Calculated properties

HISS gives extra H atom at an interstitial site near the amorphous Al2O3/amorphous In3GaZn2O8 interface (5.8 Å deep in the amorphous Al2O3 measured from interface #1, number of bonds: 1 to O for charge +1 e, 2 to Al for charge -1 e) (remark: one site in one model; shallow levels aren't counted; its depth differs with its charge) a stable charge across the gap of amorphous In3GaZn2O8 of 1 e.
HSE06 gives extra H atom at an interstitial site near the amorphous HfO2/amorphous In3GaZn2O8 interface (6.3 Å deep in the amorphous In3GaZn2O8 measured from interface #1, number of bonds: 1 to O for charge +1 e, 2 to In for charge -1 e) (remark: one site in one model; shallow levels aren't counted) a stable charge across the gap of amorphous In3GaZn2O8 of 1 e.